Calculated properties

DFT (PBEsol) predicts that B3 BeSe (+1.5% strain along [111], no Poisson relaxation) has an avg. NN distance r_NN of 2.230 Å, a minimum first-shell distance around Be of 2.230 Å and a maximum first-shell bond length around beryllium of 2.247 Å.

DFT (PBEsol) gives β-Sn (space group I41/amd) (under biaxial strain of -2.4% in the (001) plane, other dimensions fixed) an avg. NN distance r_NN of 2.952 Å, a minimum first-shell distance around Sn of 2.952 Å and a maximum first-shell bond length around tin of 3.162 Å.